{"formula": "Y2SnF8", "sg": "C2/m", "case": "119Sn Mössbauer spectrum", "xc": "r2SCAN", "δIS (Sn, rel. to CaSnO3 or SnO2) [mm/s]": 4.70, "Mössbauer quadrupole splitting of tin [mm/s]": -0.65, "Vzz at the Sn nucleus [×10²¹ V/m²]": 7.81, "tin electric field gradient (EFG) asymmetry parameter": 0.16}
{"formula": "monoclinic Cs2SnS14", "sg": "P2_1/c, monoclinic", "case": "119Sn nuclear gamma resonance (NGR) spectrum", "xc": "r2SCAN+rVV10", "δIS (Sn, rel. to CaSnO3 or SnO2) [mm/s]": 1.61, "Mössbauer quadrupole splitting of tin [mm/s]": 0.13, "Vzz at the Sn nucleus [×10²¹ V/m²]": 1.39, "tin electric field gradient (EFG) asymmetry parameter": 0.98}
{"formula": "cubic Sr2MnSnO6", "sg": "Fm-3m, cubic", "case": "119Sn nuclear gamma resonance (NGR) spectrum", "xc": "r2SCAN", "δIS (Sn, rel. to CaSnO3 or SnO2) [mm/s]": -0.05, "Mössbauer quadrupole splitting of tin [mm/s]": 0.00, "Vzz at the Sn nucleus [×10²¹ V/m²]": 0.015, "tin electric field gradient (EFG) asymmetry parameter": 0.00}
{"formula": "monoclinic In2SnBi2", "sg": "C2/m, monoclinic", "case": "119Sn nuclear gamma resonance (NGR) spectrum", "xc": "r2SCAN+rVV10", "δIS (Sn, rel. to CaSnO3 or SnO2) [mm/s]": 2.86, "Mössbauer quadrupole splitting of tin [mm/s]": 0.54, "Vzz at the Sn nucleus [×10²¹ V/m²]": -6.49, "tin electric field gradient (EFG) asymmetry parameter": 0.02}
{"formula": "triclinic C32H16I2N8Sn", "sg": "P-1, triclinic", "case": "119Sn nuclear gamma resonance (NGR) spectrum", "xc": "r2SCAN+rVV10", "δIS (Sn, rel. to CaSnO3 or SnO2) [mm/s]": 0.41, "Mössbauer quadrupole splitting of tin [mm/s]": -1.09, "Vzz at the Sn nucleus [×10²¹ V/m²]": 13.1, "tin electric field gradient (EFG) asymmetry parameter": 0.17}
{"formula": "monoclinic Mg2Ni2Sn", "sg": "C2/c, monoclinic", "case": "119Sn nuclear gamma resonance (NGR) spectrum", "xc": "r2SCAN", "δIS (Sn, rel. to CaSnO3 or SnO2) [mm/s]": 1.77, "Mössbauer quadrupole splitting of tin [mm/s]": 1.21, "Vzz at the Sn nucleus [×10²¹ V/m²]": -14.6, "tin electric field gradient (EFG) asymmetry parameter": 0.16}
{"formula": "tetragonal Sc2Rh5SnSi2", "sg": "P4/mbm, tetragonal", "case": "119Sn nuclear gamma resonance (NGR) spectrum", "xc": "r2SCAN", "δIS (Sn, rel. to CaSnO3 or SnO2) [mm/s]": 1.45, "Mössbauer quadrupole splitting of tin [mm/s]": -0.18, "Vzz at the Sn nucleus [×10²¹ V/m²]": 2.14, "tin electric field gradient (EFG) asymmetry parameter": 0.00}
{"formula": "SrSn3Br8", "sg": "R-3m", "case": "119Sn Mössbauer spectrum", "xc": "r2SCAN+rVV10", "δIS (Sn, rel. to CaSnO3 or SnO2) [mm/s]": 4.26, "Mössbauer quadrupole splitting of tin [mm/s]": -0.23, "Vzz at the Sn nucleus [×10²¹ V/m²]": 2.75, "tin electric field gradient (EFG) asymmetry parameter": 0.11}
{"formula": "cubic CaSnB12", "sg": "Fm-3m, cubic", "case": "119Sn nuclear gamma resonance (NGR) spectrum", "xc": "r2SCAN", "δIS (Sn, rel. to CaSnO3 or SnO2) [mm/s]": 4.36, "Mössbauer quadrupole splitting of tin [mm/s]": 0.00}
{"formula": "YCuSnTe3", "sg": "Cmcm", "case": "119Sn Mössbauer spectrum", "xc": "r2SCAN+rVV10", "δIS (Sn, rel. to CaSnO3 or SnO2) [mm/s]": 3.74, "Mössbauer quadrupole splitting of tin [mm/s]": 0.41, "Vzz at the Sn nucleus [×10²¹ V/m²]": -4.77, "tin electric field gradient (EFG) asymmetry parameter": 0.49}
{"formula": "orthorhombic Ba2CaAlSn2", "sg": "Ibam, orthorhombic", "case": "119Sn nuclear gamma resonance (NGR) spectrum", "xc": "r2SCAN", "δIS (Sn, rel. to CaSnO3 or SnO2) [mm/s]": 1.89, "Mössbauer quadrupole splitting of tin [mm/s]": 1.32, "Vzz at the Sn nucleus [×10²¹ V/m²]": -15.3, "tin electric field gradient (EFG) asymmetry parameter": 0.52}
{"formula": "cubic La6Sn2ON", "sg": "Fm-3m, cubic", "case": "119Sn nuclear gamma resonance (NGR) spectrum", "xc": "r2SCAN+rVV10", "δIS (Sn, rel. to CaSnO3 or SnO2) [mm/s]": 1.76, "Mössbauer quadrupole splitting of tin [mm/s]": 0.00}
{"formula": "Nb5CuSn3", "sg": "P63/mcm", "case": "119Sn Mössbauer spectrum", "xc": "r2SCAN", "δIS (Sn, rel. to CaSnO3 or SnO2) [mm/s]": 1.57, "Mössbauer quadrupole splitting of tin [mm/s]": -0.75, "Vzz at the Sn nucleus [×10²¹ V/m²]": 8.36, "tin electric field gradient (EFG) asymmetry parameter": 0.69}
{"formula": "tetragonal BaAu6Sn2", "sg": "P4/mmm, tetragonal", "case": "119Sn nuclear gamma resonance (NGR) spectrum", "xc": "r2SCAN", "δIS (Sn, rel. to CaSnO3 or SnO2) [mm/s]": 1.85, "Mössbauer quadrupole splitting of tin [mm/s]": -0.64, "Vzz at the Sn nucleus [×10²¹ V/m²]": 7.70, "tin electric field gradient (EFG) asymmetry parameter": 0.00}
{"formula": "orthorhombic Y4Ga3Sn", "sg": "Pmm2, orthorhombic", "case": "119Sn nuclear gamma resonance (NGR) spectrum", "xc": "r2SCAN", "δIS (Sn, rel. to CaSnO3 or SnO2) [mm/s]": 1.78, "Mössbauer quadrupole splitting of tin [mm/s]": 0.83, "Vzz at the Sn nucleus [×10²¹ V/m²]": -10.0, "tin electric field gradient (EFG) asymmetry parameter": 0.18}
{"formula": "monoclinic EuSnI4", "sg": "P2/m, monoclinic", "case": "119Sn nuclear gamma resonance (NGR) spectrum", "xc": "r2SCAN+rVV10", "δIS (Sn, rel. to CaSnO3 or SnO2) [mm/s]": 4.05, "Mössbauer quadrupole splitting of tin [mm/s]": -0.06, "Vzz at the Sn nucleus [×10²¹ V/m²]": 0.62, "tin electric field gradient (EFG) asymmetry parameter": 0.83}
{"formula": "hexagonal Sc3PdAl3Sn2", "sg": "P-62m, hexagonal", "case": "119Sn nuclear gamma resonance (NGR) spectrum", "xc": "r2SCAN", "δIS (Sn, rel. to CaSnO3 or SnO2) [mm/s]": 1.71, "Mössbauer quadrupole splitting of tin [mm/s]": 0.94, "Vzz at the Sn nucleus [×10²¹ V/m²]": -11.3, "tin electric field gradient (EFG) asymmetry parameter": 0.00}
{"formula": "tetragonal Pd9Sn2Te", "sg": "P4/mmm, tetragonal", "case": "119Sn nuclear gamma resonance (NGR) spectrum", "xc": "r2SCAN", "δIS (Sn, rel. to CaSnO3 or SnO2) [mm/s]": 1.67, "Mössbauer quadrupole splitting of tin [mm/s]": 0.09, "Vzz at the Sn nucleus [×10²¹ V/m²]": -1.08, "tin electric field gradient (EFG) asymmetry parameter": 0.00}
{"formula": "CoIn2Sn", "sg": "Cmcm", "case": "119Sn Mössbauer spectrum", "xc": "r2SCAN", "δIS (Sn, rel. to CaSnO3 or SnO2) [mm/s]": 2.14, "Mössbauer quadrupole splitting of tin [mm/s]": -2.79, "Vzz at the Sn nucleus [×10²¹ V/m²]": 29.5, "tin electric field gradient (EFG) asymmetry parameter": 0.95}
{"formula": "Ba6Sn2OS", "sg": "Fm-3m", "case": "119Sn Mössbauer spectrum", "xc": "r2SCAN+rVV10", "δIS (Sn, rel. to CaSnO3 or SnO2) [mm/s]": 1.90, "Mössbauer quadrupole splitting of tin [mm/s]": 0.00}
{"formula": "Sr8InSn2", "sg": "C2/m", "case": "119Sn Mössbauer spectrum", "xc": "r2SCAN", "δIS (Sn, rel. to CaSnO3 or SnO2) [mm/s]": 1.89}
{"formula": "ZnTiSn(PO4)3", "sg": "R3c", "case": "119Sn Mössbauer spectrum", "xc": "r2SCAN", "δIS (Sn, rel. to CaSnO3 or SnO2) [mm/s]": -0.26, "Mössbauer quadrupole splitting of tin [mm/s]": -0.05, "Vzz at the Sn nucleus [×10²¹ V/m²]": 0.63, "tin electric field gradient (EFG) asymmetry parameter": 0.00}
{"formula": "tetragonal Sr3SnTe4", "sg": "P4/mmm, tetragonal", "case": "119Sn nuclear gamma resonance (NGR) spectrum", "xc": "r2SCAN+rVV10", "δIS (Sn, rel. to CaSnO3 or SnO2) [mm/s]": 3.70, "Mössbauer quadrupole splitting of tin [mm/s]": -0.13, "Vzz at the Sn nucleus [×10²¹ V/m²]": 1.58, "tin electric field gradient (EFG) asymmetry parameter": 0.00}
{"formula": "rhombohedral InSnBr3", "sg": "R-3, rhombohedral", "case": "119Sn nuclear gamma resonance (NGR) spectrum", "xc": "r2SCAN+rVV10", "δIS (Sn, rel. to CaSnO3 or SnO2) [mm/s]": 3.82, "Mössbauer quadrupole splitting of tin [mm/s]": 0.83, "Vzz at the Sn nucleus [×10²¹ V/m²]": -10.0, "tin electric field gradient (EFG) asymmetry parameter": 0.00}
{"formula": "Hf3Zr2Sn2", "sg": "C2/m", "case": "119Sn Mössbauer spectrum", "xc": "r2SCAN", "δIS (Sn, rel. to CaSnO3 or SnO2) [mm/s]": 1.55, "Mössbauer quadrupole splitting of tin [mm/s]": 0.36, "Vzz at the Sn nucleus [×10²¹ V/m²]": -4.09, "tin electric field gradient (EFG) asymmetry parameter": 0.68}
{"formula": "orthorhombic InSn2S3", "sg": "Immm, orthorhombic", "case": "119Sn nuclear gamma resonance (NGR) spectrum", "xc": "r2SCAN", "δIS (Sn, rel. to CaSnO3 or SnO2) [mm/s]": 3.78, "Mössbauer quadrupole splitting of tin [mm/s]": 0.03}
{"formula": "orthorhombic Ti6VSn", "sg": "Amm2, orthorhombic", "case": "119Sn nuclear gamma resonance (NGR) spectrum", "xc": "r2SCAN", "δIS (Sn, rel. to CaSnO3 or SnO2) [mm/s]": 1.52, "Mössbauer quadrupole splitting of tin [mm/s]": -0.22, "Vzz at the Sn nucleus [×10²¹ V/m²]": 2.69, "tin electric field gradient (EFG) asymmetry parameter": 0.22}
{"formula": "Rh4SnAs3", "sg": "Imm2", "case": "119Sn Mössbauer spectrum", "xc": "r2SCAN", "δIS (Sn, rel. to CaSnO3 or SnO2) [mm/s]": 1.82, "Mössbauer quadrupole splitting of tin [mm/s]": 0.57, "Vzz at the Sn nucleus [×10²¹ V/m²]": -6.75, "tin electric field gradient (EFG) asymmetry parameter": 0.32}
{"formula": "SrSn", "sg": "Pnma", "case": "119Sn Mössbauer spectrum", "xc": "r2SCAN", "δIS (Sn, rel. to CaSnO3 or SnO2) [mm/s]": 1.97, "Mössbauer quadrupole splitting of tin [mm/s]": 1.64, "Vzz at the Sn nucleus [×10²¹ V/m²]": -19.0, "tin electric field gradient (EFG) asymmetry parameter": 0.49}
{"formula": "orthorhombic NiSnTe", "sg": "Pca2_1, orthorhombic", "case": "119Sn nuclear gamma resonance (NGR) spectrum", "xc": "r2SCAN", "δIS (Sn, rel. to CaSnO3 or SnO2) [mm/s]": 2.31, "Mössbauer quadrupole splitting of tin [mm/s]": -1.40, "Vzz at the Sn nucleus [×10²¹ V/m²]": 16.5, "tin electric field gradient (EFG) asymmetry parameter": 0.38}
{"formula": "monoclinic La4SnSiTe2", "sg": "P2/m, monoclinic", "case": "119Sn nuclear gamma resonance (NGR) spectrum", "xc": "r2SCAN+rVV10", "δIS (Sn, rel. to CaSnO3 or SnO2) [mm/s]": 2.02, "Mössbauer quadrupole splitting of tin [mm/s]": -0.22, "Vzz at the Sn nucleus [×10²¹ V/m²]": 2.32, "tin electric field gradient (EFG) asymmetry parameter": 0.92}
{"formula": "orthorhombic Au6SnBi", "sg": "Pmm2, orthorhombic", "case": "119Sn nuclear gamma resonance (NGR) spectrum", "xc": "r2SCAN", "δIS (Sn, rel. to CaSnO3 or SnO2) [mm/s]": 2.64, "Mössbauer quadrupole splitting of tin [mm/s]": 0.69, "Vzz at the Sn nucleus [×10²¹ V/m²]": -8.30, "tin electric field gradient (EFG) asymmetry parameter": 0.15}